Simulation summary

According to rev-vdW-DF2, SiMe3(OH) adsorbed on Ru(0001), with a quarter layer of O in hcp hollows (2×2) (coverage 0.99 per nm², intact) has a shortest bond length between an O atom of the adsorbate and an Ru atom of the surface of 2.23 angstrom.